Calculated properties

formula, symmetry, theory, computed band gap Eg [eV]
KNa2As, Pmmn, HSE03, 0.48
monoclinic AlNbO4, -, hybrid DFT (HSE06), 5.12